When the gas-phase proton-transfer reaction SiHCl₂OH + H₂O → SiHCl(OH)₂ + HCl is calculated with PBE0-D3(BJ)//ωB97X-D3(BJ) (remark: the same calculation in ωB97M-V missed its lab check on activation energies; part of the path wasn't followed, so the barrier may be higher), the activation enthalpy at 298 K relative to the separated reactants on the singlet surface is 47.2 kJ/mol.
When a C atom (in CHO; bonded to H and O, and to O of the surface) of reacted CO (turned into CHO2 (with OH from the slab, on Ge)) on germanium (100) surface (2×1) whose dimers each carry one hydrogen atom and one OH group, with all the groups on the same side of the row (0.78 nm⁻² coverage) is calculated with PBEsol ΔSCF on r2SCAN+rVV10 geometries (remark: not checked against measurements; other products may be lower; less sure, as electrons probably drifted into a level that the hole pulls down), the C 1s binding energy minus that of C bonded to O in gaseous CO is -3.89 eV.
When SiH₃N(CH₃)₂* dissociation into SiH₂N(CH₃)₂* and H* on Si-terminated Mo₃Si(110) with 7.4 preadsorbed Br atoms per nm² (cell cross-section 1.35 nm^2) is calculated with harmonic transition-state theory on optB88-vdW//rev-vdW-DF2 (remark: the same calculation in rev-vdW-DF2 missed its lab check on clean surfaces' barriers; getting through the layer probably has a higher barrier; may be too fast, as any rise to the separated fragments isn't counted), the log10(k_f/s⁻¹) at 200 °C is -3.2, the log10(k_f/s⁻¹) at 300 °C is -1.0, the log10(k_f/s⁻¹) at 400 °C is 0.5 and the log10 γ (reaction probability per gas-phase collision with the surface, no blocking by the layer, 300 °C) is -12.7.
When Hg_Sn in tetragonal rutile SnO₂ (ground-state configuration in each charge state) is calculated with r²SCAN (remark: not checked against measurements), the acceptor level (0/-) above E_v is 0.96 eV, the pressure coefficient of ε(0/-1) − E_V is 18 meV/GPa and the pressure coefficient of E_C − ε(0/-1) is 35 meV/GPa.
We ran LC-ωPBE-D3(BJ)/SMD//B3LYP-D4 on the breaking of the Si-O bond in a cluster model of SiO₂, Si(OSiH₃)₃-OH, on reaction with NH₃ in the aqueous phase (3 additional explicit H₂O, etchant at 1 mol L⁻¹, associative reaction path) (remark: this method missed its lab check; a structure keeps a stray imaginary mode) and found that its Gibbs energy ΔG at 25 °C of the third intermediate (an adduct) referenced to infinitely separated reactants is 98.7 kJ/mol.
When the fcc Ir Σ3(112)[11̄0] symmetric tilt GB with Ag solute (substituted for Ir, areal solute concentration 2.76 atoms/nm²) is calculated with LAK + Landauer transport (remark: the same calculation in r2SCAN missed its lab check on pure metals' clean boundaries; may not be converged), the added area-specific resistance vs. the undoped boundary is 0.082 fΩ m², the RA is 0.685 fΩ m², the average electron reflection coefficient is 57.4 % and the Landauer conductance divided by cross-sectional area is 0.8381 ×10¹⁵ S/m².
When the etch step (*Si)Si(OH)3 + H2O2(g) → *Si(OH) + Si(OH)4(g) (H2O2 breaking the last Si-Si back bond; once the site has reacted with 2 H2O) on Si(110) surface with each topmost Si atom bonded to one H atom (supercell cross-section 1.25 nm²) is calculated with HSE06-D3(BJ)//r2SCAN+rVV10 with a CCSD(T) cluster correction (remark: not checked against measurements), the adsorption energy E_ads before reaction (negative = exothermic) is -0.49 eV.
When the gas-phase protolysis RhCl3 + CH3CH(CH3)OH → Rh(CH3CH(CH3)O)Cl2 + HCl is calculated with ωB97M-V//ωB97X-D3(BJ) (remark: this method missed its lab check on transition metals' reaction enthalpies; a ground state's spin is unsure), the Δ_rH(298 K) is 8.5 kJ/mol, the reaction Gibbs energy Δ_rG at 100 °C and 1 bar is 22.0 kJ/mol, the reaction Gibbs energy Δ_rG at 200 °C and 1 bar is 25.9 kJ/mol, the reaction Gibbs energy Δ_rG at 300 °C and 1 bar is 29.7 kJ/mol and the reaction Gibbs energy Δ_rG at 400 °C and 1 bar is 33.6 kJ/mol.